[r2SCAN+rVV10//rev-vdW-DF2] the reaction 7 CoSi(s) + Co(iPr-amd)2(g) → 4 Co2Si(s) + Si3N4(s) + 15/2 C(s) + 17/2 CH4(g), iPr-amd: N,N'-diisopropylacetamidinate (remark: this method missed its lab check, putting depositions too far uphill): E_elec(products) − E_elec(reactants) = -10.31 eV, Gibbs free energy change at 200 °C for gaseous reactants and products each at 1 bar = -15.43 eV, Gibbs free energy change at 300 °C for gaseous reactants and products each at 1 bar = -16.33 eV, Gibbs free energy change at 400 °C for gaseous reactants and products each at 1 bar = -17.22 eV
[RPBE//rev-vdW-DF2] reaction Ti(N(CH3)2)3Cp(g) + 3/2 (CH3)2NNH2(g) → TiN(s) + CpH(g) + 3/2 HN(CH3)2(g) + 3 CH3NCH2(g) + H2(g) + 1/2 NH3(g) (remark: this method missed its lab check, putting depositions too far uphill): E_elec(products) − E_elec(reactants) = -0.18 eV, Gibbs free energy change at 200 °C for gaseous reactants and products each at 1 bar = -4.00 eV, Gibbs free energy change at 300 °C for gaseous reactants and products each at 1 bar = -4.68 eV, Gibbs free energy change at 400 °C for gaseous reactants and products each at 1 bar = -5.36 eV
[RPBE//rev-vdW-DF2] the reaction MoH2Cp2(g) + 4 SiHCl3(g) → MoSi2(s) + 2 SiCl4(g) + 5 C2H2(g) + H2(g) + 4 HCl(g) (remark: this method missed its lab check, putting depositions too far uphill): E_elec(products) − E_elec(reactants) = 11.23 eV, Gibbs free energy change at 200 °C for gaseous reactants and products each at 1 bar = 5.76 eV, Gibbs free energy change at 300 °C for gaseous reactants and products each at 1 bar = 4.73 eV, Gibbs free energy change at 400 °C for gaseous reactants and products each at 1 bar = 3.70 eV
[r2SCAN+rVV10//rev-vdW-DF2] reaction W((CH3)3CN)2(N(CH3)2)2(g) + 2 (CH3)2NNH2(g) → W(s) + 4 HN(CH3)2(g) + 3 CH3NCH2(g) + CH3CN(g) (remark: this method missed its lab check, putting depositions too far uphill): E_elec(products) − E_elec(reactants) = 3.65 eV, Gibbs free energy change at 200 °C for gaseous reactants and products each at 1 bar = -0.70 eV, Gibbs free energy change at 300 °C for gaseous reactants and products each at 1 bar = -1.53 eV, Gibbs free energy change at 400 °C for gaseous reactants and products each at 1 bar = -2.34 eV
[RPBE//rev-vdW-DF2] overall reaction 5 Ti[CH₃CH(CH₃)O]4(g) + 6 Si₂Cl₆(g) → Ti₅Si₃(s) + 9 SiCl₄(g) + 20 CH₃C(CH₃)O(g) + 10 H₂(g) (remark: this method missed its lab check, putting depositions too far uphill): E_elec(products) − E_elec(reactants) = 23.06 eV, Gibbs free energy change at 200 °C for gaseous reactants and products each at 1 bar = -0.82 eV, Gibbs free energy change at 300 °C for gaseous reactants and products each at 1 bar = -5.02 eV, Gibbs free energy change at 400 °C for gaseous reactants and products each at 1 bar = -9.20 eV
[optB88-vdW//rev-vdW-DF2] reaction Ni(Me-amd)2(g) + 7 CH3CH(CH3)OH(g) → Ni(s) + 7 CH3C(CH3)O(g) + 2 N2(g) + 8 CH4(g), Me-amd: N,N'-dimethylacetamidinate (remark: this method missed its lab check, putting depositions too far uphill): E_elec(products) − E_elec(reactants) = -2.28 eV, Gibbs free energy change at 200 °C for gaseous reactants and products each at 1 bar = -9.88 eV, Gibbs free energy change at 300 °C for gaseous reactants and products each at 1 bar = -11.24 eV, Gibbs free energy change at 400 °C for gaseous reactants and products each at 1 bar = -12.59 eV
[r2SCAN+rVV10//rev-vdW-DF2] reaction Co(acac)2(g) + CH3CH(CH3)OH(g) → Co(s) + CH3C(CH3)O(g) + 4 C2H4(g) + 2 CO2(g), acac: acetylacetonate (remark: this method missed its lab check, putting depositions too far uphill): E_elec(products) − E_elec(reactants) = 3.60 eV, Gibbs free energy change at 200 °C for gaseous reactants and products each at 1 bar = -0.60 eV, Gibbs free energy change at 300 °C for gaseous reactants and products each at 1 bar = -1.39 eV, Gibbs free energy change at 400 °C for gaseous reactants and products each at 1 bar = -2.17 eV
[RPBE//rev-vdW-DF2] reaction 1/2 [Cu(iPr-amd)]2(g) + 2 Al(CH3)3(g) → CuAl(s) + Al(iPr-amd)(CH3)2(g) + 4 CH3(g), iPr-amd: N,N'-diisopropylacetamidinate (remark: this method missed its lab check, putting depositions too far uphill): E_elec(products) − E_elec(reactants) = 4.36 eV, Gibbs free energy change at 200 °C for gaseous reactants and products each at 1 bar = 2.49 eV, Gibbs free energy change at 300 °C for gaseous reactants and products each at 1 bar = 2.16 eV, Gibbs free energy change at 400 °C for gaseous reactants and products each at 1 bar = 1.84 eV
[rev-vdW-DF2] the reaction Ni(Me-amd)2(g) + 4 AlH3(N(CH3)3)(g) → NiAl3(s) + AlH2(Me-amd)(g) + CH3NC(CH3)NCH2(g) + 4 N(CH3)3(g) + 11/2 H2(g), Me-amd: N,N'-dimethylacetamidinate (remark: this method missed its lab check, putting depositions too far uphill): E_elec(products) − E_elec(reactants) = -1.78 eV, Gibbs free energy change at 200 °C for gaseous reactants and products each at 1 bar = -6.06 eV, Gibbs free energy change at 300 °C for gaseous reactants and products each at 1 bar = -6.86 eV, Gibbs free energy change at 400 °C for gaseous reactants and products each at 1 bar = -7.67 eV
[rev-vdW-DF2] the reaction Ir(EtCp)(chd)(g) + 3/4 O2(g) → Ir(s) + cyclo[C(CHCH3)CHCHCHCH](g) + C6H6(g) + 3/2 H2O(g), chd: 1,3-cyclohexadiene (remark: this method missed its lab check, putting depositions too far uphill): E_elec(products) − E_elec(reactants) = -3.19 eV, Gibbs free energy change at 200 °C for gaseous reactants and products each at 1 bar = -4.69 eV, Gibbs free energy change at 300 °C for gaseous reactants and products each at 1 bar = -4.99 eV, Gibbs free energy change at 400 °C for gaseous reactants and products each at 1 bar = -5.28 eV
[RPBE//rev-vdW-DF2] reaction Hf(CH3O)(MeCp)2(CH3)(g) + 1/2 Si2H6(g) → HfSi(s) + 2 cyclo[C(CH2)CHCHCHCH](g) + HCHO(g) + 5/2 H2(g) + CH4(g) (remark: this method missed its lab check, putting depositions too far uphill): E_elec(products) − E_elec(reactants) = 3.93 eV, Gibbs free energy change at 200 °C for gaseous reactants and products each at 1 bar = 0.26 eV, Gibbs free energy change at 300 °C for gaseous reactants and products each at 1 bar = -0.40 eV, Gibbs free energy change at 400 °C for gaseous reactants and products each at 1 bar = -1.05 eV
[rev-vdW-DF2] TiSi₂(s) formation via TiI₄(g) + 6 SiH₂Cl₂(g) → TiSi₂(s) + 4 SiHCl₃(g) + 2 H₂(g) + 4 HI(g) (remark: this method missed its lab check, putting depositions too far uphill): E_elec(products) − E_elec(reactants) = 2.27 eV, Gibbs free energy change at 200 °C for gaseous reactants and products each at 1 bar = 0.64 eV, Gibbs free energy change at 300 °C for gaseous reactants and products each at 1 bar = 0.35 eV, Gibbs free energy change at 400 °C for gaseous reactants and products each at 1 bar = 0.06 eV
[rev-vdW-DF2] reaction Pt(MeCp)(CH3)3(g) + 18 N2O(g) → Pt(s) + 9 CO2(g) + 8 H2(g) + 18 N2(g) (remark: this method missed its lab check, putting depositions too far uphill): E_elec(products) − E_elec(reactants) = -40.57 eV, Gibbs free energy change at 200 °C for gaseous reactants and products each at 1 bar = -52.95 eV, Gibbs free energy change at 300 °C for gaseous reactants and products each at 1 bar = -55.07 eV, Gibbs free energy change at 400 °C for gaseous reactants and products each at 1 bar = -57.25 eV
[optB88-vdW//rev-vdW-DF2] the reaction ScCl3(g) + 7 SiHCl3(g) → ScSi(s) + 6 SiCl4(g) + 7/2 H2(g) (remark: this method missed its lab check, putting depositions too far uphill): E_elec(products) − E_elec(reactants) = 0.63 eV, Gibbs free energy change at 200 °C for gaseous reactants and products each at 1 bar = 0.55 eV, Gibbs free energy change at 300 °C for gaseous reactants and products each at 1 bar = 0.55 eV, Gibbs free energy change at 400 °C for gaseous reactants and products each at 1 bar = 0.55 eV
[r2SCAN+rVV10//rev-vdW-DF2] reaction 22 TiSi(s) + Ti(CH3)2Cp2(g) → 11 TiSi2(s) + 12 TiC(s) + 8 H2(g) (remark: this method missed its lab check, putting depositions too far uphill): E_elec(products) − E_elec(reactants) = -5.43 eV, Gibbs free energy change at 200 °C for gaseous reactants and products each at 1 bar = -11.16 eV, Gibbs free energy change at 300 °C for gaseous reactants and products each at 1 bar = -11.96 eV, Gibbs free energy change at 400 °C for gaseous reactants and products each at 1 bar = -12.76 eV
[RPBE//rev-vdW-DF2] reaction Ru(tmm)(CO)3(g) + 6 AlH3(N(CH3)3)(g) → RuAl6(s) + 6 N(CH3)3(g) + 4/3 CH3CHCH2(g) + 3 CO(g) + 8 H2(g), tmm: trimethylenemethane (remark: this method missed its lab check, putting depositions too far uphill): E_elec(products) − E_elec(reactants) = -2.05 eV, Gibbs free energy change at 200 °C for gaseous reactants and products each at 1 bar = -9.35 eV, Gibbs free energy change at 300 °C for gaseous reactants and products each at 1 bar = -10.78 eV, Gibbs free energy change at 400 °C for gaseous reactants and products each at 1 bar = -12.22 eV